crystal	symmetry	system	functional	remark	electron effective mass m* [m_e]
trigonal ZnLiNaTe₂	P3m1	(0001)-plane biaxial strain: -1.5%	PBEsol	-	0.12
rhombohedral ordered SrSi₀.₅Ge₀.₅H₆	R3̄m	(0001)-plane biaxial strain: +1.2%	GLLB-SC	-	0.36
trigonal GaSrSiH	P3m1	(101̄0)-plane biaxial strain: -2.4%	MS2	-	0.29
rhombohedral C₃I₃N₃	R3̄c	3 GPa	r2SCAN+D3(BJ)	-	0.92
trigonal ZnCa₂O₃	P3̄m1	-	HSE06	-	0.38
trigonal CaBAsO₅	P3₁21	-	r2SCAN	-	0.54
trigonal ordered Mg₀.₅Hg₀.₅S	P3m1	2 GPa	PBEsol	-	0.12
LaSH	P-6m2	at 12 GPa	HSE06	-	0.32
monoclinic ordered RuAs₁.₅P₀.₅	Pm	-	LDA	-	0.71
tetragonal SbOBr	P4/nmm	(001)-plane biaxial strain: +4.5%, cell clamped out of plane	HSE06+D3	-	0.35
La3Ga5SnO14	P321	-3% biaxial strain in the (0001) plane, other dimensions held	r2SCAN	-	0.42
monoclinic SbSe₂	C2/m	using the AsSe₂ cell parameters	rev-vdW-DF2	doubtful: it relaxed to a cell whose proportions differ from the given one's by over 8%	0.22
cubic K₂TeBr₆	-	uniaxial strain ∥ [001]: -3%	PBEsol	-	0.34
Li2MgHgN2	R3m	-	HSEsol	-	0.09
trigonal SnHfZrSe₆	P3m1	-	r2SCAN+rVV10	-	0.45
rhombohedral HgMg₅SSe₅	R3	-	r2SCAN	-	0.22
C6H6N4O2	P-1	+3% biaxial strain in the (001) plane	r2SCAN+D3(BJ)	doubtful	3.60
C22H32O4	P-1	-	r2SCAN+D3(BJ)-ATM	-	1.00
monoclinic Na₆AsPS₈	Pm	-	SG4	doubtful	1.93
orthorhombic MgB₄	Pnma	(001)-plane biaxial strain: +2.4%	HSE06	-	0.44
orthorhombic C₂Cl₄N₃P	Cmcm	-	HSE06+D3	doubtful	4.68
monoclinic Zn₄Cd₂S₂TeSe₃	Cm	uniaxial strain ∥ [001]: +1%	r2SCAN	-	0.13
C7H5NS5	P-1	-	r2SCAN+D4	doubtful: the cells may differ in a second way, such as a distortion that only some of them made, so their differences needn't come from the stated change	1.63
brownmillerite In₂Sr₂O₅	-	-	PBEsol	-	0.30